Calculated properties

| formula | case | functional | remark | mean adsorption energy per adsorbate (negative if bound) (0.8 per nm²) [eV] | mean adsorption energy per adsorbate (negative if bound) (4.1 per nm²) [eV] | mean adsorption energy per adsorbate (negative if bound) (5.7 per nm²) [eV] | mean adsorption energy per adsorbate (negative if bound) (6.5 per nm²) [eV] |
|---|---|---|---|---|---|---|---|
| NH₃/η2-CuAl(001) (Al/Cu-terminated, b < c < a setting) | in-plane cell area 1.23 nm² | RPBE//rev-vdW-DF2 | not checked against measurements | -0.74 | -0.50 | -0.31 | -0.22 |